Sn2In2Sr3 (Immm) was studied in PBEsol, where its mean atomic volume equals 33 A^3/atom. SnAgFrCl2F4 (C2) was studied in PBEsol, where its heat of formation equals -1.9 eV per atom.